First-principles data

Calculations on a surface Ni atom (bonded to 6 Al and 4 Ni, and to Si of the adsorbate; 0.1 Å below the adsorbate-free surface's top heavy atom; one of 2 alike) beside intact adsorbed SiCl2 on bare NiAl(110) (coverage 1.08 per nm²) with RPBE ΔSCF on r2SCAN+rVV10 geometries (remark: its lab check passed, but had no case like this) yield a Ni 2p3/2 core-electron binding energy (CEBE) from E_F on a scale anchored to one measured line of 853.14 eV and a Ni 2p3/2 core-level shift with respect to the substrate line of 0.27 eV.

Calculations on a surface Ni atom (bonded to 4 Si, and to 2 C of the adsorbate; 0.2 Å above the adsorbate-free surface's top heavy atom) beside intact adsorbed CoCp(CO)2 on bare NiSi(010), in the setting Pnma, whose b is the shortest axis (coverage 0.89 per nm²) with RPBE ΔSCF on r2SCAN+rVV10 geometries (remark: its lab check passed, but had no case like this; the thin slab distorts; the surface is metastable, as it has a lower form; partly dissociated, with a bond stretched by over 18%; its calibration, in a metal, may not carry over; a bond of the surface opens) yield a Ni 2p3/2 core-electron binding energy (CEBE) from E_F on a scale anchored to one measured line of 853.05 eV.